DFT results

1. cubic palladium (space group Fm-3m, #225), interstitial F, under 1 bar of F2, if no compound forms: PBEsol on rescaled r²SCAN geometries (remark: not checked against measurements; run without spin, though r2SCAN would give the crystal moments) log10 of the fluorine solubility (atoms per host atom) at 100 °C -27.3, log10 of the fluorine solubility (atoms per host atom) at 400 °C -16.9, log10 of the fluorine solubility (atoms per host atom) at 800 °C -12.0